DFT results

According to GGA-PBE, the (100) surface of Ru3RhCo2Al6 (space group P2/m) (12.4 Å film) (remark: doubtful: it includes the strain energy of another functional's geometry) has a surface formation energy of 2.4 J/m².

At the RPBE level, a neutral vacancy on the selenium sublattice (V_Se) (next to 3 Pb and 3 Sn) in PbSnZnSe₃ (space group P3m1, trigonal) (24-atom supercell, elemental reference states) (remark: doubtful: it includes the strain energy of another functional's geometry) shows a defect formation energy of 1.5 eV.

At the GGA-PBEsol level, the (11-20) surface of AgAuIn2O4 (space group P-6m2) (8.2 Å film) shows a surface formation energy of 0.9 J/m².

At the GGA-PBE level, Fe(001) (space group Fm3̄m, cubic) (3.4-Å-thick slab) (remark: doubtful) shows a highest spin moment of any atom of 2.704 μB.

At the GGA-PBE level, a neutral interstitial boron atom (Bᵢ) in rock salt HfN (space group Fm3̄m, cubic) (32-atom host supercell) shows a density of states N(E) averaged over approximately EF ± 0.4 eV of 0.259 states/eV per atom.

According to GGA-PBE, C substituting for B (site 2 of 2) in MgAl3B8 (space group P6/mmm) (3.12% C) has a lattice parameter a of 3.018 Å, a c lattice constant of 13.35 Å, a mean dopant-site bond length (CN = 3) of 1.696 Å and a ΔV/V (per-atom volumes) of -0.244 %.

At the GGA-PBEsol level, a freestanding sheet of WS₂ shows an E_vac − E_VBM of 5.7 eV.

At the r²SCAN level, HfTaN₂ (space group Amm2, orthorhombic) shows a density of states N(E) averaged over approximately EF ± 0.4 eV of 0.312 states/eV per atom.

At the r²SCAN level, Ti₆C₅N (space group P3̄m1, trigonal) shows a density of states N(E) averaged over approximately EF ± 0.4 eV of 0.185 states/eV per atom.

According to GGA-PBE, a chlorine dopant on a selenium site (Cl_Se) (next to 2 Hf and 1 Ti) in a sheet of HfTiSe₄ (Cl doping level: 6.25%) (remark: doubtful) has a density of states N(E) averaged over approximately EF ± 0.4 eV of 0.243 states/eV per atom.

At the LDA level, vacancy-ordered double perovskite Cs₂TeI₆(111) (13.4-Å-thick slab) shows an E_vac − E_VBM of 5.9 eV.

According to LDA, ScInAl2O6 (space group Cm) (remark: doubtful: it includes the strain energy of another functional's geometry) has a mixing energy relative to InAlO₃ and ScAlO₃ in the Cm structure of 40.18 meV atom⁻¹.